* AgInTe2 (I-42d): r2SCAN meta-GGA crystal density 5.82 g/cm3, formation energy ΔEcp relative to the most competing phases -37 meV atom⁻¹, cohesive energy 2.83 eV atom⁻¹ [experiment: density = 6.08 g/cm³ (chalcopyrite), cohesive energy = 2.68 eV per atom (mass spectrometry)]
* Ag5I4Br (Immm): r2SCAN+rVV10 crystal density 6.92 g/cm3, formation energy ΔEcp relative to the most competing phases 12 meV atom⁻¹, cohesive energy 2.60 eV atom⁻¹
* AlNbO4 (Cmc21): r2SCAN meta-GGA crystal density 4.32 g/cm3, formation energy ΔEcp relative to the most competing phases 41 meV atom⁻¹, cohesive energy 6.61 eV atom⁻¹
* cubic GaMo4S8: DFT (PBEsol) crystal density 5.22 g/cm3, Fermi-level density of states 0.78 per eV per atom
* VMoO4F3 (Cmc2_1): r2SCAN+rVV10 crystal density 3.87 g/cm3, formation energy ΔEcp relative to the most competing phases 37 meV atom⁻¹, cohesive energy 5.29 eV atom⁻¹
* Mn9Pt8B2 (Cmmm): r2SCAN meta-GGA crystal density 13.38 g/cm3, formation energy ΔEcp relative to the most competing phases 61 meV atom⁻¹, cohesive energy 5.21 eV atom⁻¹, Fermi-level density of states 0.16 per eV per atom
* LiMgFeF6 (P312): r2SCAN+U crystal density 3.35 g/cm3, formation energy ΔEcp relative to the most competing phases 55 meV atom⁻¹
* RbBi2F7 (C2/m): r2SCAN meta-GGA crystal density 5.98 g/cm3, formation energy ΔEcp relative to the most competing phases 38 meV atom⁻¹, cohesive energy 3.83 eV atom⁻¹
* CrPt2Zn2 (I4mm): DFT (PBE) crystal density 13.08 g/cm3, cohesive energy 3.84 eV atom⁻¹, Fermi-level density of states 0.36 per eV per atom
* orthorhombic copper germanate (Pmma): r2SCAN+rVV10 crystal density 5.23 g/cm3, formation energy ΔEcp relative to the most competing phases 57 meV atom⁻¹, cohesive energy 4.75 eV atom⁻¹ [experiment: density = 5.1 g/cm³ (300 K)]
* YNiSi2 (Cmcm): r2SCAN meta-GGA crystal density 5.19 g/cm3, formation energy ΔEcp relative to the most competing phases 60 meV atom⁻¹, cohesive energy 5.34 eV atom⁻¹, Fermi-level density of states 0.47 per eV per atom
* MgV2H7 (I4/mmm), no spin: r2SCAN meta-GGA crystal density 3.64 g/cm3, cohesive energy 2.88 eV atom⁻¹, Fermi-level density of states 0.25 per eV per atom
* CsLiWO4 (I-4): r2SCAN meta-GGA crystal density 4.46 g/cm3, formation energy ΔEcp relative to the most competing phases -25 meV atom⁻¹, cohesive energy 5.51 eV atom⁻¹
* Ni2TiIrO6 (R3): r2SCAN meta-GGA crystal density 7.50 g/cm3, cohesive energy 5.49 eV atom⁻¹, Fermi-level density of states 0.346 per eV per atom
* SbBO3 (P2_1/c): r2SCAN meta-GGA crystal density 4.17 g/cm3, formation energy ΔEcp relative to the most competing phases 47 meV atom⁻¹, cohesive energy 5.40 eV atom⁻¹
* LiCrCl3 (Cc): r2SCAN+rVV10 crystal density 2.79 g/cm3, formation energy ΔEcp relative to the most competing phases 27 meV atom⁻¹, cohesive energy 3.55 eV atom⁻¹